Calculated properties

Formula; Symmetry; System; Theory; Magnetization M [μ_B/atom]; experiment
Fe2Pt3Pd7; C2/m; -; r2SCAN; 0.83; -
Au2 Co1 In1 Pd1; P3m1; uniaxially strained by -1% along [0001]; r2SCAN; 0.00; -
Bi1 Fe1 Nb1 O6 Sr1; R3; -; PBEsol+SOC; 0.40; -
Fe1 Ni1; R-3m; -; LDA; 1.51; Fe0.5Ni0.5 (alloy, Fm-3m): saturation moment per atom 1.56 μB (single crystal, 300 K, disordered, volume magnetization)
D019 Ni3In; -; 12 GPa; HSE12s; 0.52; -
Ag3 Co3 Mo2; Amm2; uniaxially strained by -1.5% along [010]; r2SCAN; 0.59; -
S3 Se1 V1 Zr1; Pm; uniaxially strained by -1.5% along [010]; HSE06; 0.17; -
Co3 Fe1 Pt3; Cm; -; HSE06; 1.51; -